compound	space group	case	functional	remark	result	measured
La2RhPtGa6	#38	-	HISS	-	cell volume per atom 20 Å³/atom	-
NaO3	P21	-	r2SCAN+rVV10	-	average DOS within approximately ±0.2 eV of the Fermi level 1.119 states/eV per atom	-
Cd4HgS2Se3	#160	-	AM05	-	cell volume per atom 27 Å³/atom	-
Al5AsSb4	#160	-2.4% biaxial (0001) strain at constant perpendicular cell length	SCAN	-	calculated E_g^dir 0.852 eV	-
Nb5Ni	P4/mmm	-	SevenNet-l3i5 (machine-learned potential)	without LO-TO splitting	highest-frequency Γ mode without LO–TO splitting 202 cm^-1	-
CdP4	P21/c	-	PET-OMAD-S (machine-learned potential)	without LO-TO splitting	highest-frequency Γ mode without LO–TO splitting 460 cm^-1	-
Ta3Au	#65	-	vdW-DF-cx	-	average DOS within approximately ±0.2 eV of the Fermi level 0.761 states/eV per atom; mean magnitude of the group velocity on the Fermi surface 4.090 10⁵ m/s	-
Ta2CrIr	P4/mmm	at 16 GPa	DFT-PBEsol	-	average DOS within approximately ±0.2 eV of the Fermi level 0.608 states/eV per atom; mean magnitude of the group velocity on the Fermi surface 4.148 10⁵ m/s	-
CsAg2RhCl6	#148	-	DFT (r2SCAN)	-	lattice constant a 6.704 Å; lattice parameter c 23.59 Å; ρ_calc 3.605 g/cm^3; ⟨d_NN⟩ 2.540 Å	-
orthorhombic indium vanadate	-	-	DFT-PBEsol	-	total (electronic + ionic) dielectric constant 9	-
Mo4Pt3Ag	#35	-	hybrid DFT (HSE06)	doubtful: it includes the strain energy of another functional's geometry	E_f -0.1 eV per atom	-
CdAgCl3	#162	lattice parameters set to MgAgCl3 values	hybrid DFT (HSE06)	-	calculated VBM–CBM gap 3.8 eV	-
CsBe4P3	#123	-	HISS	-	calculated VBM–CBM gap 1.7 eV	-
GeSi7C8	P-4m2	-	DFT-PBEsol	-	cell volume per atom 11 Å³/atom	-
Zr2WAu	#225	-	PET-OMat-S (machine-learned potential)	-	compression modulus 153 GPa	-
Y2Ni2Ga	Immm	-	PBEsol+U	-	cell volume per atom 18 Å³/atom	-
hexagonal diamond silicon	-	-1% isotropic strain within the (11-20) plane	hybrid DFT (HSE06)	-	lattice constant a 3.807 Å; lattice parameter c 6.266 Å; ρ_calc 2.355 g/cm^3; ⟨d_NN⟩ 2.335 Å; min. Si–1NN distance 2.335 Å; maximum distance from Si to its first-shell neighbors 2.351 Å	unstrained Si (phase not stated): density = 2.33 g/cm³ (77 K); unstrained Si (δ-Si, α-La type, P63/mmc): a = 3.8, c = 6.28 Å (decompressed from β-Si)
Ga5Al3TeSe7	#156	-1.5% isotropic strain within the (0001) plane	rVV10	-	lowest Γ-point phonon frequency excluding acoustic modes (imaginary reported as negative) 12.29 cm^-1	-
Cu2CaSiS3Se	#8	-	PET-MAD-S 1.6+D3(BJ) (machine-learned potential)	-	Hill shear modulus 17.00 GPa; VRH-averaged elastic modulus E 46.88 GPa; Poisson's ratio (Voigt–Reuss–Hill average) 0.379; aggregate compressional wave velocity V_P 4.738 km/s; aggregate shear-wave velocity V_S 2.092 km/s; Debye temperature (elastic) 259.9 K	-
lithium niobate-type zinc metagermanate	-	-	DFT-PBEsol	-	lowest Γ-point phonon frequency excluding acoustic modes (imaginary reported as negative) 123.1 cm^-1; ⟨ε_∞⟩ 4.848; isotropically averaged refractive index n(λ → ∞) 2.202; linear birefringence (e-ray index minus o-ray index) -0.022	-
ZrNbFe2	#123	-	PET-OMat-S (machine-learned potential)	-	cell volume per atom 15 Å³/atom	-
IrGe2	#225	lattice parameters set to IrSn2 values	DFT-PBEsol	doubtful	room-temperature resistivity 114 μΩ·cm	-
tantalum pentoxide	#65	-	r2SCAN+rVV10	-	calculated VBM–CBM gap 2.7 eV	Ta2O5 (phase not stated): band gap = 4.0 eV (n-type)
CoIrAg	#107	lattice parameters set to CoNiAg values	DFT (r2SCAN)	-	⟨d_NN⟩ 2.514 Å; mean bond length between the Ir site and its 12 nearest neighbours 2.637 Å	-
TaNbZn2	#123	-	DFT-PBEsol	-	E_f 0.0 eV per atom	-
SrScInSnO6	#146	-	DFT-PBEsol	-	total (electronic + ionic) dielectric constant 14	-
SrAg5	#216	P = 2 GPa	DFT (r2SCAN)	doubtful	average DOS within approximately ±0.2 eV of the Fermi level 0.475 states/eV per atom	-
In2NAs	#156	+3% isotropic strain within the (10-10) plane	DFT (r2SCAN)	doubtful	mean magnitude of the group velocity on the Fermi surface 3.960 10⁵ m/s	-
Sb2Te2Se	#71	-	DFT (LDA)	-	E_f -0.1 eV per atom	-
Sc3In3Al2N8	#10	-3% [010] uniaxial strain, lateral dimensions fixed	DFT-PBEsol	-	total energy per atom referenced to zero strain 13.22 meV atom⁻¹; uniaxial stress σ (positive in tension) -13.28 GPa	-
TiWCAs	P63mc	-	DFT (r2SCAN)	-	phonon-limited basal-plane resistivity at 300 K 34.09 μΩ·cm; phonon-limited resistivity along the c axis at 300 K 25.28 μΩ·cm; electron-phonon coupling constant λ 0.638; mean free path of electrons at 300 K 4.155 nm	-
CsSnCl2Br	#8	-	SOGGA	-	electron effective mass 0.23 m_0	-